DFT results

orthorhombic CrI2 / r²SCAN+U+rVV10 / magnetic moment per atom: 0.00 Bohr magnetons per atom
tetragonal Ta-Fe-Pt compound TaFe2Pt (I-4m2, #119) / r²SCAN / magnetic moment per atom: 1.06 Bohr magnetons per atom
monoclinic Rb3GdP2S8 (P2_1, #4) / r²SCAN+rVV10 / magnetic moment per atom: 0.50 Bohr magnetons per atom
tetragonal Mn-Rh-Al compound MnRhAl2 (P4/mmm, #123) / r²SCAN / magnetic moment per atom: 0.65 Bohr magnetons per atom
Y4NiSe2S (P2/m) / r²SCAN / magnetic moment per atom: 0.00 Bohr magnetons per atom
triclinic PbCoHBP2O9 (P-1, #2) / r²SCAN+U / magnetic moment per atom: 0.00 Bohr magnetons per atom
orthorhombic V-Cr compound V13Cr3 (Amm2, #38) / r²SCAN / magnetic moment per atom: 0.00 Bohr magnetons per atom
tetragonal Sc4TiSb5 (scandium titanium antimonide) (I4/mmm, #139) / r²SCAN / magnetic moment per atom: 0.00 Bohr magnetons per atom